Calculated properties

According to r²SCAN, MnLi<sub>2</sub>N<sub>2</sub> (Ibam) has a maximum on-site magnetic moment of 1.55 μB and a volume magnetization μ<sub>0M</sub> of 0.00 T.